At the optB88-vdW//rev-vdW-DF2 level, Mo(NH)(CO)3 bound to the (001) face of β-Mo2N terminated by both molybdenum and nitrogen (remark: the same calculation in rev-vdW-DF2 missed its lab check) shows a ΔEf (vs. Mo(s), CH4(g), H2O(g), NH3(g), H2(g)) of 2.65 eV.

According to r2SCAN+rVV10, PbTiO3 (perovskite) ((001) film at 0% biaxial strain, space group Amm2) (remark: not checked against measurements) has a calculated VBM–CBM gap of 2.26 eV.

According to transition-state theory with Eckart tunneling on ωB97M-V//ωB97X-D3(BJ), the metathesis reaction TiF4 + SiH2Cl2 → TiHF3 + SiHCl2F in the gas phase (remark: not checked against measurements) has a log10 of the per-collision reaction probability at 100 °C in the high-pressure limit of -18.4, a log10 of the per-collision reaction probability at 200 °C in the high-pressure limit of -15.6, a log10 of the per-collision reaction probability at 300 °C in the high-pressure limit of -13.8 and a log10 of the per-collision reaction probability at 400 °C in the high-pressure limit of -12.5.

At the transition-state theory on optB88-vdW//r2SCAN+rVV10 level, dicarbonyl(cyclopentadienyl)cobalt adsorbed on bare Ru(0001) (1.01 nm² cell, gas at 10 Pa) (remark: not checked against measurements) shows a log₁₀ of the equilibrium fractional surface coverage of the undissociated molecule at 250 °C, reactions excluded of 0.0.

At the rev-vdW-DF2 level, the reaction CH3NH* → CH3* + NH* on Mo(110) (remark: not checked against measurements) shows a ΔE_rxn (species adsorbed separately) of -1.33 eV.

At the r2SCAN + T-matrix and Boltzmann transport level, the point defect Li_i in diamond (C) (charge -1, no free-carrier scattering, 1e20 defects/cm³) (remark: this method missed its lab check on dopants that give free carriers) shows a κ_lat at 300 K with defect-induced IFC changes alone (defect mass set to zero) of 897 W/(m·K).

According to binary-encounter-Bethe (BEB) theory on Hartree-Fock orbitals with an ωB97M-V threshold, gaseous TaMeCl (name: chloro(methyl)tantalum) (remark: not checked against measurements; Hartree-Fock's electronic state may differ from DFT's; a ground state's spin is unsure) has a total ionisation cross section σ_ion for 50 eV electrons of 11.4 Å², a total ionisation cross section σ_ion for 70 eV electrons of 11.7 Å², a total ionisation cross section σ_ion for 100 eV electrons of 11.1 Å², a total ionisation cross section σ_ion for 200 eV electrons of 8.58 Å², a total ionisation cross section σ_ion for 500 eV electrons of 4.93 Å² and a total ionisation cross section σ_ion for 1000 eV electrons of 2.96 Å².

According to scalar-relativistic PBE0, an isolated N⁰–W⁰ atom pair (lowest electronic state found, classical scattering by the repulsive part of the potential, by centre-of-mass energy) (remark: not checked against measurements) has a diffusion cross section at 100 eV of 2.63 Å², a diffusion cross section at 300 eV of 1.66 Å², a diffusion cross section at 1000 eV of 0.856 Å² and a diffusion cross section at 3000 eV of 0.409 Å².

At the r2SCAN on HSE06 geometries level, the point defect B_i in α-quartz SiO2 (P3221) (charge +2, spin 1/2, about C1 symmetry, nucleus: B with 3 O at 1.48 to 1.54 Å and 1 Si at 2.33 Å, part of the defect and with the most spin) (remark: this charge is never the stable one; in a test radical the isotropic part was over 25% off the all-electron value) shows an isotropic ¹¹B hyperfine coupling constant of 698 MHz and a ¹¹B anisotropic hyperfine constant b (A∥ = a + 2b) of 42.0 MHz.

According to r2SCAN + Boltzmann transport with a constant mean free path, tetragonal NiGa5 (I4/mcm) (r2SCAN structure) (remark: not checked against measurements) has a three-axis average of the transverse orbital MR at a field-mean free path product of 100 T nm of 4.1 %, a three-axis average of the transverse orbital MR at a field-mean free path product of 1000 T nm of 110 %, a longitudinal Lorentz-force magnetoresistance Δρ/ρ0 (three-axis mean, B × mean free path = 100 T nm) of 2.2 % and a longitudinal Lorentz-force magnetoresistance Δρ/ρ0 (three-axis mean, B × mean free path = 1000 T nm) of 30 %.

According to PBEsol ΔSCF on r2SCAN+rVV10 geometries, a Cl atom (bonded to Si; accepting an H bond from N; one of 2 alike) of intact adsorbed SiCl4 on amorphous Si3N4 slab terminated by NH2 (4.3 nm⁻²) and NH (4.3 nm⁻²) (coverage 0.86 per nm²) (remark: not checked against measurements; one small patch, and a learned potential made the glass; the surface is metastable, as it has a lower form; a bond of the surface opens) has a Cl 2p3/2 binding energy minus that of Cl bonded to Si in gaseous SiCl4 of -3.41 eV.

At the optB88-vdW//rev-vdW-DF2 level, Mo(N(CH3)2)2 on Si-terminated Mo3Si(110) (remark: the same calculation in rev-vdW-DF2 missed its lab check) shows a formation energy (reference phases: Mo(s), CH4(g), NH3(g), H2(g)) of 2.22 eV.

According to DD-r2SCAN, the point defect Cl_Si in Si (net spin 1 μB at charge +2 and 0 μB at charge +1) (remark: the spin is unsure; may be a broken-symmetry spin state; such barriers missed their lab check, and real ones can be far lower) has a classical activation energy for hole capture at charge +1, from the CC diagram of 0.00 eV and an activation barrier for capture of a hole at charge +1, Marcus model of 0.00 eV.

At the PBEsol level, polar Pca2₁ HfO2 containing Gd on 6.25% of cation sites together with compensating O-site vacancies on 1.56% of O sites ((001) film at +3% biaxial strain, one quasi-random Hf30Gd2O63 cell) (remark: not checked against measurements) shows an a-axis lattice constant of 5.404 Å, a unit-cell dimension along the b axis of 5.187 Å and a cell length c of 4.992 Å.

According to HSE06 + Boltzmann transport with a constant mean free path, tetragonal LaZn2Al2 (I4/mmm) (r2SCAN structure) (remark: the same calculation in r2SCAN missed its lab check) has a single-band carrier concentration at 295 K from the absolute value of the mean RH of 1.02 ×10²² cm⁻³ and a Hall mobility at 295 K normalized to a 1 nm mean free path of 3.48 cm² V⁻¹ s⁻¹.

According to r2SCAN, a Zn atom (bonded to 4 O; 3.84 Å from the defect) at an O vacancy holding two H (charge +2; as one H on metal and a hydroxyl; the missing O was bonded to 2 In and 1 Ga; nearest metals Ga at 1.7 Å, In at 2.0 Å, In at 2.4 Å, Ga at 3.3 Å and Zn at 3.8 Å) in underdense amorphous InGaZnO4 of density 4.75 g/cm³ (remark: such values missed their lab check; a learned potential made the glass) has a ⁶⁷Zn quadrupole coupling C_Q (eQV_zz/h) of -28.5 MHz and a η (EFG) of 0.59.

At the rev-vdW-DF2 level, NiSi(111) slab with Ni/Si termination carrying adsorbed Ni(CH3C(O)CHC(CH2)O) shows a net Bader charge of the adsorbate of -1.47 e, a work function shift on adsorption at 1 adsorbate per 1.16 nm² of -0.61 eV and a highest harmonic vibrational frequency of the adsorbate of 3096 cm-1.

At the r2SCAN+rVV10//rev-vdW-DF2 level, the reaction Ir(EtCp)* + H* → Ir* + EtCpH* on Ir(111) (EtCpH: 1-ethylcyclopentadiene) (remark: the same calculation in rev-vdW-DF2 missed its lab check; the path may rise further; only an estimate, as no saddle converged) shows an E_act vs. separately adsorbed reactants of 1.97 eV.

According to r2SCAN+rVV10, Ti-doped monoclinic ZrO2 (P21/c) with 6.25% of cation sites substituted (clamped to the polar phase's (001) plane at -2% biaxial strain, in its own lowest orientation, one quasi-random Zr30Ti2O64 cell) has a mass per unit volume of 5.935 g/cm³ and an effective polar phonon wavenumber of 360 cm-1.

At the RPBE on rescaled r2SCAN geometries level, H at a vacancy trap on the P sublattice of hexagonal MoP (P-6m2) (H next to 3 Mo and 1 P, including the vacancy's formation, H taken from H2 gas, removed P referred to the pure element) (remark: not checked against measurements) shows a dissolution energy neglecting zero-point vibrations of 2.67 eV and a dissolution energy with r2SCAN zero-point correction of 2.67 eV.

According to LC-ωPBE-D3(BJ)/SMD//B3LYP-D4, the aqueous cleavage of the Ga-O bond of Ga(OH)2(H2O)-OSn(OH)3 (a cluster model of an oxide of In, Ga, Zn or Sn, such as IGZO or ITO) by HF with H3O⁺ (3 further explicit waters, etchant at 1 mol/L, its parts already together, a path on which the metal first binds the new group) (remark: this method missed its lab check; the metal has fewer neighbors than in many solids, so may react far more easily than its film; the metal may hold too few waters; ωB97M-V's barriers on metals are below measured ones; forms with a further bridge, which can be much lower, were left out) has a ΔG‡ at 25 °C (maximum rise in G from the reactants or any prior minimum) of 26.0 kJ/mol and a log10(k_Eyring/s⁻¹) per bond at 25 °C with 1 mol/L pre-associated etchant of 8.2.

According to optB88-vdW//rev-vdW-DF2, SiCl2I2 adsorbed on Si-terminated tetragonal WSi2(112) (remark: the same calculation in rev-vdW-DF2 missed its lab check; an adsorbate has partly split) has an adsorption energy E_ads (negative = bound) of -1.78 eV and a formation energy ΔEf with respect to gaseous HCl, SiH4, HI and H2 of -4.73 eV.

At the r2SCAN level, polar orthorhombic (Pca21) HfO2 (clamped to the polar phase's (101) plane at 0% biaxial strain, in its own lowest orientation) (remark: not checked against measurements) shows a relative energy (polar Pca2_1 film = 0) of 0.0 meV per formula unit.

According to optB88-vdW//rev-vdW-DF2, the reaction Al(EtCp)I* → AlI* + (EtCp)* on Al/Co-terminated CoAl(110) (remark: this method puts whole depositions too far uphill) has a ΔE_rxn (species adsorbed separately) of 0.05 eV.

At the ωB97M-V//ωB97X-D3(BJ) level, the gas-phase dissociative electron attachment e⁻ + WCl5(SMe) → WCl4(SMe) + Cl⁻ (remark: not checked against measurements; far from the other functionals) shows a minimum energy thermochemically required for the reaction at 0 K of -1.96 eV.

According to optB88-vdW//rev-vdW-DF2, the reaction Al(CH3CH(CH2)CH3)2I* → Al(CH3CH(CH2)CH3)I* + CH3CH(CH2)CH3* on Al/Sc-terminated Al3Sc(111) (remark: this method puts whole depositions too far uphill; an adsorbate has partly split) has a ΔE_rxn (species adsorbed separately) of 0.01 eV.

At the HSE06 level, near-interfacial V_O in an amorphous Al2O3/InGa3Zn2O8 bilayer, both layers amorphous (3.2 Å into the amorphous Al2O3 from interface 1, at a site bonded to 4 Al) (remark: one site in one model; one charge is only metastable; a lower structure may be missing; this method missed its lab check) shows a defect level (+2/+1) above EV of a-InGa3Zn2O8 of 4.27 eV, an Ec − E(+2/+1), amorphous InGa3Zn2O8 of -1.41 eV, a defect level (+2/+1) above EV of a-Al2O3 of 3.96 eV, an Ec − E(+2/+1), amorphous Al2O3 of 1.48 eV, a defect level (+2/0) above EV of a-InGa3Zn2O8 of 4.09 eV and an Ec − E(+2/0), amorphous InGa3Zn2O8 of -1.23 eV.

According to a collision-limit estimate on CCSD(T)//PBE0-D3(BJ), the gas-phase reaction BHBr2 → BBr2 + H (remark: not checked against measurements) has a log₁₀ of the upper-bound high-pressure-limit rate coefficient in s⁻¹ at 200 °C of -30.9, a log₁₀ of the upper-bound high-pressure-limit rate coefficient in s⁻¹ at 300 °C of -22.6 and a log₁₀ of the upper-bound high-pressure-limit rate coefficient in s⁻¹ at 400 °C of -16.7.

According to HSE06 on r2SCAN geometries, an O atom (neighbours Ga at 1.87 Å (which has 4 O), In at 2.15 Å (6 O), In at 2.19 Å (5 O), In at 2.62 Å (5 O); 2.85 Å from the defect) at interstitial H (charge -1; as H on metal; nearest metals In at 1.7 Å, Ga at 2.6 Å, Zn at 2.7 Å, Ga at 2.8 Å and Zn at 3.1 Å) in amorphous In-Ga-Zn oxide (In:Ga:Zn = 2:1:3) (remark: such values missed their lab check; a learned potential made the glass; usually not the lowest form at this charge; includes a lasting rearrangement of the glass) has a C_Q(¹⁷O) of 4.00 MHz and a η (EFG) of 0.16.

At the r2SCAN level, an O vacancy near the interface of HfO2/SiO2 on the Si(001) substrate (2.7 Å into the amorphous HfO2 from interface 2, the first interface of SiO2 with HfO2, at a site bonded to 3 Hf, Fermi level at the VBM of Si, against O2 molecules) (remark: one site in one model; a lower structure may be missing; not checked against measurements) shows a formation energy for a defect charge of +2 of 5.96 eV.

At the harmonic transition-state theory on optB88-vdW//rev-vdW-DF2 level, Ta(HBr)(NH)Br* dissociation into Ta(NH)Br* + HBr* on the nitrogen-terminated (10-11) surface of ε-TaN (remark: the same calculation in rev-vdW-DF2 missed its lab check on barriers; the saddle is mainly another motion than the bond's breaking; further bonds break past the saddle) shows a log10 of the forward rate coefficient in s⁻¹ at 200 °C of 7.5, a log10 of the forward rate coefficient in s⁻¹ at 300 °C of 8.4, a log10 of the forward rate coefficient in s⁻¹ at 400 °C of 9.0 and a log10 of the site-normalized backward rate constant in s⁻¹ at unit coverages, 300 °C of 4.9.

According to ωB97M-V//ωB97X-D3(BJ), the gas-phase ion-pair formation e⁻ + RuCpH(CO)2 → RuCp(CO)2⁺ + H⁻ + e⁻ (remark: not checked against measurements) has a minimum energy thermochemically required for the reaction at 0 K of 9.18 eV.